Simulation summary

1. ZnSnO<sub>3</sub> (C2/m), (001) surface plane, d<sub>slab</sub> = 17.6 Å: PBE calculated band gap 1.0 eV; vs lab value: ZnSnO3 (phase not stated): band gap = 3.5 eV (1e+20 carriers per cm³)
2. LiCuS (P63/mmc), (11-20) surface, 7.8 Å film: revPBE+D3(BJ) calculated band gap 2.3 eV; vs lab value: LiCuS (phase not stated): optical gap = 2.0 eV (indirect transition assumed, sputtered film, optical transmission and reflection)